First-principles data

Co3RuNi4Si4 (Pm, monoclinic); r²SCAN; average distance between Co and its 13 nearest neighbours: 2.557 angstrom; average distance between Ru and its 13 nearest neighbours: 2.588 angstrom